Calculated properties

Task: estimate the PBE0-D3(BJ)//ωB97X-D3(BJ) result for gaseous SbCl2(OSiMe3) (name: dichloro(trimethylsiloxo)antimony) (remark: not checked against measurements).
Answer: VIE 9.75 eV, IP_ad 9.06 eV, EA_adiab 1.58 eV and vertical electron detachment energy of the anion 3.20 eV

Q: What does ωB97M-V//ωB97X-D3(BJ) give for gaseous Pt(OH)(acac) (name: (acetylacetonato)(hydroxo)platinum) (remark: not checked against measurements)?
A: The VIE is 8.30 eV, the IP_ad is 7.87 eV, the electron affinity at the fixed neutral geometry is 0.94 eV, the EA_adiab is 1.61 eV and the vertical electron detachment energy of the anion is 2.26 eV.

Task: estimate the ωB97M-V//ωB97X-D3(BJ) result for gaseous SbCl2(OtBu) (name: (tert-butoxo)dichloroantimony) (remark: not checked against measurements).
Answer: VIE 10.15 eV, EA_adiab 1.56 eV and vertical electron detachment energy of the anion 3.25 eV

Task: estimate the PBE0-D3(BJ)//ωB97X-D3(BJ) result for gaseous Te(NHMe)(NEtMe) (name: (ethylmethylamido)(methylamido)tellurium) (remark: not checked against measurements).
Answer: VIE 7.73 eV, EA_adiab 0.43 eV and vertical electron detachment energy of the anion 1.63 eV

Q: What does PBE0-D3(BJ)//ωB97X-D3(BJ) give for gaseous MoCl5(py) (name: pentachloro(pyridine)molybdenum) (remark: not checked against measurements)?
A: The VIE is 8.51 eV, the IP_ad is 8.39 eV, the electron affinity at the fixed neutral geometry is 3.42 eV, the EA_adiab is 3.71 eV and the vertical electron detachment energy of the anion is 3.86 eV.

Task: estimate the CCSD(T)//ωB97X-D3(BJ) result for gaseous InF3(NHMe2) (name: (dimethylamine)trifluoroindium) (remark: not checked against measurements).
Answer: VIE 11.90 eV, adiabatic ionization potential (cation consists of loosely bound fragments) 9.35 eV, EA_adiab 1.13 eV and vertical electron detachment energy of the anion 2.50 eV

Task: estimate the r2SCAN-D4//ωB97X-D3(BJ) result for gaseous Cr(CO)5(NH3) (name: amminepentacarbonylchromium) (remark: not checked against measurements; the double hybrid and the other functionals disagree).
Answer: VIE 7.77 eV and IP_ad 7.61 eV

Q: What does B2GP-PLYP-D3(BJ)//ωB97X-D3(BJ) give for gaseous RuOBr4 (name: tetrabromooxoruthenium) (remark: not checked against measurements; this method's vertical and adiabatic electronic energies are in an impossible order, so at least one is poor)?
A: The VIE is 9.41 eV and the adiabatic ionization potential with rearrangement of the cation is 9.79 eV.

Task: estimate the r2SCAN-D4//ωB97X-D3(BJ) result for gaseous NiCp(allyl) (name: (allyl)(cyclopentadienyl)nickel) (remark: not checked against measurements; the double hybrid and the other functionals disagree; this method's vertical and adiabatic electronic energies are in an impossible order, so at least one is poor).
Answer: VIE 6.80 eV

Q: What does CCSD(T)//ωB97X-D3(BJ) give for gaseous GeCl2(NHMe2) (name: dichloro(dimethylamine)germanium) (remark: not checked against measurements)?
A: The VIE is 9.06 eV, the IP_ad is 8.36 eV, the adiabatic electron affinity (anion is a weakly bound complex of fragments) is 0.70 eV and the vertical detachment energy of the anion (weakly bound fragments) is 2.83 eV.

Q: What does B2GP-PLYP-D3(BJ)//ωB97X-D3(BJ) give for gaseous MnEt(CO)4 (name: tetracarbonyl(ethyl)manganese) (remark: not checked against measurements; the double hybrid and the other functionals disagree)?
A: The VIE is 8.90 eV and the IP_ad is 8.79 eV.

Q: What does CCSD(T)//ωB97X-D3(BJ) give for gaseous GaMe3(NHMe2) (name: (dimethylamine)trimethylgallium) (remark: not checked against measurements)?
A: The VIE is 8.82 eV and the IP_ad is 7.75 eV.

Task: estimate the r2SCAN-D4//ωB97X-D3(BJ) result for gaseous NiCl2(OMe2) (name: dichloro(dimethyl ether)nickel) (remark: not checked against measurements; this method's vertical and adiabatic electronic energies are in an impossible order, so at least one is poor).
Answer: VIE 9.40 eV

Q: What does r2SCAN-D4//ωB97X-D3(BJ) give for gaseous P(SMe)3 (name: tris(methanethiolato)phosphine) (remark: not checked against measurements)?
A: The VIE is 7.95 eV, the IP_ad is 7.47 eV, the EA_adiab is 0.32 eV and the vertical electron detachment energy of the anion is 1.62 eV.

Q: What does r2SCAN-D4//ωB97X-D3(BJ) give for gaseous Cu(acac)(thf) (name: (acetylacetonato)(tetrahydrofuran)copper) (remark: not checked against measurements; the double hybrid and the other functionals disagree)?
A: The VIE is 6.41 eV.

Task: estimate the PBE0-D3(BJ)//ωB97X-D3(BJ) result for gaseous Pt(CO)2(NMe3) (name: dicarbonyl(trimethylamine)platinum) (remark: not checked against measurements).
Answer: VIE 7.93 eV, IP_ad 7.14 eV, adiabatic electron affinity (anion is a weakly bound complex of fragments) 0.67 eV and vertical detachment energy of the anion (weakly bound fragments) 1.30 eV